With r2SCAN+rVV10, we obtain for the MgCl2 (top)/GaS (bottom) bilayer with antiparallel alignment and AbbA CbA stacking (site letters run upward, cations lowercase and anions uppercase, layers constrained to equal in-plane lattice constants) (remark: not checked against measurements) a ΔE vs. AbbA BaC stacking of 1.51 meV per unit cell, an interlayer spacing d (between the facing atomic planes) of 3.174 angstrom, a potential step ΔV (upper minus lower vacuum) of 103.5 mV, an ω_shear (rigid layers) of 18.0 cm^-1, a rigid-layer LBM frequency of 35.9 cm^-1 and a net electron gain of the top layer from the bottom layer of -2.58 ×10¹² cm⁻².